## Rh2P(111) (Fm-3m)/K2PtCl6(111) (Fm-3m)
r2SCAN+rVV10 with HSE06 band edges results
remark: this method failed a lab check: a barrier's change between two metals on one substrate
E_c − E_F at the interface: 0.40 eV
E_F − E_v at the interface: 2.52 eV

## Re(0001)/baddeleyite-type ZrO2(001)
r2SCAN+rVV10 with HSE06 band edges results
E_c − E_F at the interface: 1.47 eV

## TiAl3(112) (I4/mmm)/LaBO3(100) (Pnma)
r2SCAN+rVV10 with HSE06 band edges results
remark: this method failed a lab check: a barrier's change between two metals on one substrate
E_c − E_F at the interface: 2.20 eV
E_F − E_v at the interface: 4.53 eV

## Ta4AlC3(0001) (P63/mmc)/HfO2(111) (Fm-3m)
r2SCAN+rVV10 with HSE06 band edges results
remark: this method failed a lab check: a barrier's change between two metals on one substrate
E_c − E_F at the interface: 1.03 eV
E_F − E_v at the interface: 4.40 eV

## a-Hf0.8Mg0.2O1.31N0.33/GaN interface
r2SCAN with hybrid band edges results
remark: a learned potential made the glass; this method failed a lab check: barrier for electrons
conduction band offset (Hf0.8Mg0.2O1.31N0.33 relative to GaN): 1.446 eV

## Fm-3m ThGe(100) on P2/c MgWO4(010)
r2SCAN+rVV10 with HSE06 band edges results
remark: this method failed a lab check: a barrier's change between two metals on one substrate
E_c − E_F at the interface: 0.31 eV
E_F − E_v at the interface: 4.50 eV

## Rh2Ge on InGaAs2(001)
r2SCAN with HSE06 band edges results
remark: this method failed a lab check: a barrier's change between two contacts on one III–V crystal; this method failed a lab check: a barrier's change between two nitrides or other such compounds on Si or Ge
E_c − E_F at the interface: 0.06 eV
E_F − E_v at the interface: 0.46 eV

## Lu3Si5 on Si(001), with segregated Pt
r2SCAN with HSE06 band edges results
remark: this method failed its lab check
E_c − E_F at the interface: 0.05 eV
E_F − E_v at the interface: 1.07 eV

## YGe3(010) (Cmcm)/Sb2Se3(100) (Pnma)
r2SCAN+rVV10 with HSE06 band edges results
remark: this method failed a lab check: a barrier's change between two metals on one substrate
E_c − E_F at the interface: 0.74 eV
E_F − E_v at the interface: 0.60 eV

## TiN(100) (Fm-3m)/ScNiSb(100) (F-43m)
r2SCAN+rVV10 with HSE06 band edges results
remark: this method failed a lab check: a barrier's change between two metals on one substrate
E_c − E_F at the interface: 0.14 eV
E_F − E_v at the interface: 0.22 eV

## Os(10-10) (P63/mmc)/CaWO4(101) (I41/a)
r2SCAN+rVV10 with HSE06 band edges results
remark: this method failed a lab check: a barrier's change between two metals on one substrate
E_c − E_F at the interface: 1.88 eV
E_F − E_v at the interface: 3.70 eV

## NbZn3 on InGaP2(001)
r2SCAN with HSE06 band edges results
remark: this method failed its lab check
E_c − E_F at the interface: 0.73 eV
E_F − E_v at the interface: 1.00 eV

## TaN(10-10) (P-6m2)/NiO(100) (Fm-3m)
r2SCAN+rVV10 with HSE06 band edges results
remark: this method failed a lab check: a barrier's change between two metals on one substrate
E_c − E_F at the interface: 2.67 eV
E_F − E_v at the interface: 1.96 eV

## substitutional Si on the Ga site at the As-terminated Al(001)/GaAs(001) interface, 1.56×10¹⁴ per cm²
DFT-r2SCAN results
remark: the Fermi level reaches a band edge; an idealized interface; this method failed its lab check on Si and Ge
n-type Schottky barrier Φ_Bn: -0.02 eV
p-type Schottky barrier height: 0.98 eV

## YB12 contact on SiGe(110)
r2SCAN with HSE06 band edges results
remark: this method failed its lab check
E_c − E_F at the interface: 0.83 eV
E_F − E_v at the interface: 0.20 eV

## VRh3(110) (Pm-3m)/SiGe(110) (F-43m)
r2SCAN+rVV10 with HSE06 band edges results
remark: this method failed a lab check: a barrier's change between two metals on one substrate
E_c − E_F at the interface: 0.95 eV
E_F − E_v at the interface: 0.06 eV

## Ag3In contact on AlN(000-1)
r2SCAN with HSE06 band edges results
remark: this method failed its lab check
E_c − E_F at the interface: 3.98 eV
E_F − E_v at the interface: 1.63 eV

## YSi contact on Si(100), with Cl segregated at the interface
r2SCAN with HSE06 band edges results
remark: this method failed its lab check
E_c − E_F at the interface: 0.49 eV
E_F − E_v at the interface: 0.63 eV

## TiNi contact on 6H-SiC(0001)
r2SCAN with HSE06 band edges results
remark: this method failed its lab check
E_c − E_F at the interface: 0.83 eV
E_F − E_v at the interface: 2.08 eV

## Mo2N(100) (I41/amd)/Pr2O2Te(102) (I4/mmm)
r2SCAN+rVV10 with HSE06 band edges results
remark: this method failed a lab check: a barrier's change between two metals on one substrate; 4f levels left out
E_c − E_F at the interface: 0.90 eV
E_F − E_v at the interface: 1.35 eV

## RhGa contact on AlGaSb2(001)
r2SCAN with HSE06 band edges results
remark: this method failed its lab check
E_c − E_F at the interface: 0.53 eV
E_F − E_v at the interface: 0.31 eV

## RhPb on Ge(001)
r2SCAN with HSE06 band edges results
remark: this method failed its lab check
E_c − E_F at the interface: 0.64 eV
E_F − E_v at the interface: 0.02 eV

## Rh(001) on Zr-ended SrZrO3(010) (orthorhombic perovskite structure)
r2SCAN+rVV10 with HSE06 band edges results
E_c − E_F at the interface: 2.36 eV

## CuS2(110) (Pa-3)/CdTe(110) (F-43m)
r2SCAN+rVV10 with HSE06 band edges results
remark: this method failed a lab check: a barrier's change between two metals on one substrate
E_c − E_F at the interface: 0.53 eV
E_F − E_v at the interface: 0.76 eV